Computed values

We ran HSE06 on r2SCAN geometries on an O atom (neighbours In at 2.12 Å (which has 4 O), In at 2.15 Å (5 O), Zn at 2.15 Å (4 O); 2.22 Å from the defect) at an O vacancy (charge +2; the missing O was bonded to 1 In, 1 Ga and 1 Zn; nearest metals In at 1.8 Å, Zn at 2.1 Å, Ga at 2.5 Å, Zn at 2.8 Å and Zn at 3.1 Å) in low-density amorphous structure of InGaZnO$_4$ at 5.24 grams per cubic centimetre (remark: such values missed their lab check; a learned potential made the glass; includes a lasting rearrangement of the glass; the sign means little, as η is near 1) and found that its C_Q(¹⁷O) is -4.96 MHz and its asymmetry parameter of the nuclear quadrupole interaction is 0.91.